Simulation summary

1. RbNa2TaO4 (space group #121): DFT (r2SCAN) quadrupole coupling size (Na) 4.93 MHz, highest NQR line (Na) 2.47 MHz, field gradient Vzz (Ta) -0.98 ×10²¹ V/m², field gradient's asymmetry (Ta) 0.00, quadrupole coupling size (Ta) 74.9 MHz, highest NQR line (Ta) 16.0 MHz
2. FeAlF6 (space group #163): r²SCAN+U mean spins with what they induce (Fe) 5 μB
3. rhombohedral PrAlO3: DFT (r2SCAN) electrons per atom (filled shells, Pr 5d) 1.2, band centre from the valence band top (filled shells, Pr 5d) -2.58 eV, electrons per atom (filled shells, Al 3p) 0.6, band centre from the valence band top (filled shells, Al 3p) -3.88 eV, electrons per atom (filled shells, O 2p) 5.0, band centre from the valence band top (filled shells, O 2p) -2.16 eV
4. VFe4Pd (space group #216): DFT (r2SCAN) reflectance (450 nm) 57 %, reflectance (550 nm) 59 %, reflectance (633 nm) 57 %, reflectance (650 nm) 57 %
5. C14H15ClN2O2S (space group #2): r²SCAN+rVV10 mean electron effective mass 6.40 electron masses
6. ZrCuSi2 (space group P4/nmm): DFT (r2SCAN) quadrupole coupling size (Cu) 3.62 MHz, highest NQR line (Cu) 1.81 MHz
7. Li4MnO4 (space group P-1): r²SCAN+U calculated least direct gap 1.17 eV
8. C30H30Dy2N2O16 (space group #2): r²SCAN+rVV10 mean Bader basin volume (N) 11.3 Å³, mean Bader basin volume (H) 5.7 Å³, mean Bader basin volume (Dy) 12.8 Å³, mean Bader basin volume (C) 9.2 Å³, mean Bader basin volume (O) 15.9 Å³
9. Mn2FeSn3 (space group #65): DFT (r2SCAN) formation energy -0.01 eV per atom
10. Zr3NiIr2ZnIn2 (space group #38): DFT (r2SCAN) quadrupole coupling size (Zn) 2.73 MHz, highest NQR line (Zn) 0.811 MHz, field gradient Vzz (In) 6.85 ×10²¹ V/m², field gradient's asymmetry (In) 0.67, quadrupole coupling size (In) 128 MHz, highest NQR line (In) 20.5 MHz
11. Ti3C2P (space group #194): DFT (r2SCAN) reflectance (450 nm) 50 %, reflectance (550 nm) 50 %, reflectance (633 nm) 55 %, reflectance (650 nm) 54 %
12. ScCo4Zn8 (space group #139): DFT (r2SCAN) unscreened plasma energy of free electrons 4.05 eV, least unscreened plasma energy over polarisations 3.11 eV, lowest plasmon 13.60 eV, plasmonic quality −ε1/ε2 at 633 nm 0.09, sunlight absorbed by an opaque piece 41 %, daylight through a 10 nm film 26 %